Simulation summary

| compound | symmetry | functional | remark | mixing energy relative to TiO₂ and HfO₂ in the P42/mnm structure [meV per atom] |
|---|---|---|---|---|
| TiHfO₄ | I4₁md | RPBE | doubtful: it includes the strain energy of another functional's geometry | 19.54 |
| TiHf₃O₈ | Immm | LDA | doubtful: it includes the strain energy of another functional's geometry | 19.72 |